Computed values

a Si dangling bond (backed by two Ge and one Si) near the interface of HfO2/SiO2 on Si0.75Ge0.25(001) strained to Si, 0.6 Å into the Si0.75Ge0.25 from interface 4, the lower (001) face of Si0.75Ge0.25 against SiO2, total charge 0, reaction: Si-F → bare Si + F in a nearby bond by RPBE + transition-state theory with a kT/h prefactor (remark: one path at one site in one model; more than one step, with one saddle converged; not checked against measurements) -> log10 of the forward rate per second at 125 °C -13.7, log10 of the forward rate per second at 400 °C -2.6, log10 k_reverse (s⁻¹) at 125 °C 6.2, log10 k_reverse (s⁻¹) at 400 °C 9.2
amorphous multicomponent oxide with In, Ga and Zn cations in a mole ratio of 10:1:1, In atom (bonded to 5 O; 3.03 Å from the defect) at an O vacancy holding two H (charge 0; as two H on metals; the missing O was bonded to 3 In and 1 Ga; nearest metals Ga at 1.8 Å, In at 2.3 Å, In at 2.4 Å, In at 2.5 Å and In at 3.6 Å) by LAK on r2SCAN geometries (remark: such values missed their lab check, which had only other elements; a learned potential made the glass; includes a lasting rearrangement of the glass) -> QCC C_Q for In-115 198 MHz
amorphous In-Zn oxide (In:Zn = 1:3), O atom (bonded to 3 Zn; to 4 Zn without the defect; 2.90 Å from the defect) at an O vacancy with one H 3.4 Å away (charge -1; as H on metal; the missing O was bonded to 4 Zn; the metals nearest to the vacant site are In at 1.8 Å, Zn at 1.9 Å, Zn at 1.9 Å, Zn at 2.7 Å and Zn at 3.1 Å) by HSE06 on r2SCAN geometries (remark: such values missed their lab check; a learned potential made the glass; it may ionize in a larger cell; metals trap two of the electrons, and in HSE06 such forms are almost never as stable as charge +1) -> ¹⁷O C_Q 4.38 MHz
isolated Co adatom on Ru(0001) with 25% Ge in the top layer by transition-state theory on PBEsol (remark: not checked against measurements; the added element's arrangement is assumed) -> hopping rate per path in the easiest direction at 25 °C 1e+07 s⁻¹, hopping rate per path in the easiest direction at 100 °C 1.3e+08 s⁻¹, hopping rate per path in the easiest direction at 250 °C 2.4e+09 s⁻¹, hopping rate per path in the easiest direction at 400 °C 1.2e+10 s⁻¹
bare monoclinic HfO2(-111), one impact of a neutral 25 eV Ar atom, incident at 75° from the normal, on a line that passes 1.67 Å from Hf 0.9 Å below the top and 1.94 Å from O 0.4 Å below the top, slab at 0 K, at the moment of the greatest force on the projectile by r2SCAN (remark: not checked against measurements; one trajectory, not a mean) -> potential energy relative to the slab at rest and the projectile at infinity 3.52 eV
Si2N2O (space group Cmc21), vanadium (V, which isn't a vacancy) on Si's site, net spin 1 μB at charge 0 and 2 μB at charge -1 by DD-r2SCAN (remark: such values missed their lab check) -> photon energy of vertical emission on electron capture at charge 0, if radiative 3.28 eV, Franck-Condon photoionization energy for electron release from charge -1 5.31 eV, vertical luminescence energy for valence-band hole capture, initial defect charge -1 2.73 eV, Franck-Condon photoionization energy for hole release from charge 0 4.77 eV
Sn migration in bulk fcc Ir by RPBE (remark: the same calculation in r2SCAN missed its lab check) -> Sn–V pair migration energy (Ir sites) 2.50 eV
surface reaction SiCl4* → SiCl3* + Cl* on silicon-terminated CoSi2(111) precovered with 3.6 CO/nm², periodic surface cell of 1.12 square nanometres by r2SCAN+rVV10//rev-vdW-DF2 (remark: the same calculation in rev-vdW-DF2 missed its lab check on clean surfaces' barriers) -> forward activation barrier from the adsorbed reactant 1.43 eV, ETS − E(gas-phase reactant) 0.93 eV, ΔΔE_TS (covered − clean, each vs. gas phase) 0.28 eV
HfCp2Cl2 adsorbed on hydroxylated monoclinic ZrO2(-111), with 4.5 bridging OH per nm², adsorbed without dissociation, 0.75/nm² by r2SCAN+rVV10 (remark: not checked against measurements; partly dissociated, with a bond stretched by over 18%; at best metastable, as a reacted form is lower in r2SCAN+rVV10; a bond of the surface opens) -> electronic adsorption energy ΔE_ads, exothermic negative -1.74 eV
interstitial H in amorphous In-Ti oxide (In:Ti = 5:1), Fermi level at the conduction band minimum, against ½H2 by r2SCAN (remark: a learned potential made the glass; not checked against measurements; single trapped electrons weren't searched, and may be lower in hybrids) -> standard deviation across samples of the minimum formation energy over all sites, charge +1 0.18 eV, standard deviation of the per-sample minimum formation energy over sites for q = -1 (non-hydride configurations excluded at q = -1) 0.11 eV
amorphous In-Ga-Zn oxide (In:Ga:Zn = 1:2:1), Zn atom (bonded to 4 O; 3.14 Å from the defect) at interstitial H (charge -1; as H on metal; nearest metals In at 1.7 Å, Ga at 1.8 Å, Ga at 2.5 Å, Zn at 3.1 Å and Ga at 3.4 Å) by r2SCAN (remark: such values missed their lab check; a learned potential made the glass; usually not the lowest form at this charge; includes a lasting rearrangement of the glass; the sign means little, as η is near 1) -> nuclear quadrupole coupling constant C_Q of ⁶⁷Zn 13.5 MHz, EFG asymmetry parameter η 0.99
the reaction MoO2(acac)2* → MoO(acac)2* + O* on Mo(110) precovered with 24.0 B per nm², 1.75 nm² cell, acac: acetylacetonate by RPBE//rev-vdW-DF2 (remark: the barrier may be too high, as the path starts above the reactants' lowest state; the search may have missed a lower arrangement of the layer; it binds differently on the clean surface) -> ΔΔE_TS (covered − clean, each vs. gas phase) 2.59 eV
AlP (F-43m) with Si on 3.12% of the P sites (7.6×10²⁰ cm⁻³), periodic array of neutral dopants, at the undoped r2SCAN lattice, site symmetry -43m by r2SCAN (remark: not checked against measurements; another form is close in energy, and other methods may prefer it) -> calculated band gap change due to dopant-induced lattice strain alone 0.008 eV
La/V co-doped tetragonal ZrO2 (P42/nmc) with 9.38% La and 9.38% V on the cation sites, fully relaxed, single Zr26La3V3O64 SQS by HSE06 (remark: not checked against measurements; the tetragonal cell is distorted, and is tetragonal only on average) -> calculated energy gap (counting any defect levels) 4.02 eV
heavily Hf-doped In2O3 (Ia-3) with 1.56% substitution on the In sublattice (4.8×10²⁰ cm⁻³), periodic supercell, dopant charge state q = 0, site next to 6 O, undoped r2SCAN cell parameters, site point group 2, SOC not included by TASK on r2SCAN geometries (remark: not checked against measurements; another form is close in energy, and other methods may prefer it) -> scattering potential of the dopant for conduction electrons (product of cell volume and r.m.s. matrix element, wave vector change 0.54 Å⁻¹, 0.99 eV from the band edge) 48 eV Å³
cubic diamond (C), substitutional osmium (Os_C), charge 0, atom: C with 3 C at 1.51 Å and 1 Os at 1.83 Å, 1.8 Å from the defect by PBEsol ΔSCF on r2SCAN geometries (remark: such values missed their lab check; one k-point can split like atoms by about 0.3 eV) -> C 1s XPS chemical shift relative to the defect-free host -1.07 eV
bare Rh(111) substrate, ordered monolayer of the amine C6H7N (R-NH2 → RNH2*, R = phenyl) by BEEF-vdW on rev-vdW-DF2 geometries (remark: not checked against measurements; a small difference, which magnifies errors) -> ΔE_rxn per additional molecule for a coverage change from 3.22 to 4.02 nm⁻² (exothermic if negative) 0.3 eV
bare Ag(111) substrate, ordered monolayer of the phosphonic acid C11H25O4P (R-PO(OH)2 → RPO3H* + ½ H2, R = 11-hydroxyundecyl), coverage 3.97 molecules nm⁻², 2 per surface cell by optB88-vdW on rev-vdW-DF2 geometries (remark: not checked against measurements) -> average reaction energy per adsorbate (uncoated surface and gas as reference, negative = favourable) -2.57 eV
GaN, gold at the gallium position (Au_Ga), charge +1, spin 3/2, about C3v symmetry, nucleus: Ga with 4 N at 1.93 to 1.96 Å, 3.25 Å from the atom with the most spin, mean of 3 alike by PBEsol on HSE06 geometries -> ⁶⁹Ga quadrupole coupling constant 11.4 MHz, Voronoi atomic spin population ρ 0.006 electrons
HfN (space group Fm-3m), Be in solid solution, chemical-potential range limited by precipitation of the pure elements or by vacancies forming spontaneously, without other compounds as competing phases by PBEsol on r2SCAN geometries (remark: the same calculation in r2SCAN missed its lab check) -> equilibrium activation energy for diffusion by the Hf vacancy mechanism, relative to its most stable site (Hf-rich limit) 6.14 eV, activation energy for N-vacancy-mediated diffusion at equilibrium under Hf-rich conditions, referenced to the most stable site 3.77 eV, activation energy for Hf-vacancy-mediated diffusion at equilibrium under N-rich conditions, referenced to the most stable site 3.26 eV, equilibrium activation energy for diffusion by the N vacancy mechanism, relative to its most stable site (N-rich limit) 8.47 eV
restructured a-Si3N4 with NH2 and NH, one impact of a neutral 5 eV H atom, normal incidence, aimed 0.1 Å from the highest Si atom, on a line passing 0.60 Å from H 0.7 Å above the top and 0.66 Å from N at the top, slab at 0 K, depth measured below the host's highest atom, negative above it by r2SCAN molecular dynamics (remark: one trajectory, not a mean; a learned potential made the glass) -> ΔE_pot(t = 12 fs) 1.95 eV, ΔE_pot(t = 15.6 fs) 1.91 eV, ΔE_pot(t = 67.9 fs) 1.98 eV, ΔE_pot(t = 123.2 fs) 1.44 eV, ΔE_pot(t = 165.7 fs) 1.71 eV, ΔE_pot(t = 230 fs) 1.21 eV
amorphous InGaZnO4, H atom (of a hydroxyl; nearest O at 0.965 and 2.56 Å; its O has In at 2.21 Å (which has 6 O), In at 2.22 Å (6 O), Ga at 2.23 Å (5 O)) at interstitial H (charge +1; as a hydroxyl; nearest metals Ga at 2.6 Å, In at 2.7 Å, In at 2.7 Å, Ga at 3.0 Å and Zn at 3.4 Å) by HSE06 on r2SCAN geometries (remark: such values missed their lab check, which had only other elements; a learned potential made the glass; includes a lasting rearrangement of the glass) -> C_Q (e²qQ/h) of ²H 0.308 MHz, EFG asymmetry parameter η 0.03
zircon-type HfSiO4, titanium at the hafnium position next to boron at the silicon position (Ti_Hf–B_Si), minimum-energy configuration at every charge state by r2SCAN (remark: the pair may not be bound; its two charges lie on unlike sites or axes; not checked against measurements) -> (1-/2-) CTL above the VBM 3.87 eV, ∂(ε(-1/-2) − E_VBM)/∂P 35 meV/GPa, pressure coefficient of EC − ε(-1/-2) -10 meV/GPa
2+/1+ couple of [TiF2(H2O)4] in water by r2SCAN-D4/SMD//B3LYP-D4 with no outer waters and a literature proton hydration energy (remark: the same calculation in ωB97M-V/SMD missed its lab check; the method's mean absolute error on like measurements is 0.26 V) -> standard electrode potential relative to the standard hydrogen electrode (SHE) 0.46 V